Calculated properties

We ran HSE06-D3(BJ)//r2SCAN+rVV10 on the reaction O-H* + WCl6 → O-WCl5* + HCl (first ligand exchange) on α-cristobalite SiO2(101) with 4.9 single silanols per nm² (1.63 nm² cell) (remark: not checked against measurements) and found that its binding energy of the reactant to the surface (negative if bound) is -0.66 eV, its overall reaction energy ΔE (isolated reactants → isolated products) is -0.83 eV, its energy of the adsorbed products relative to the separated reactants, prior to desorption is -1.05 eV and its desorption energy of the gas-phase product is 0.22 eV.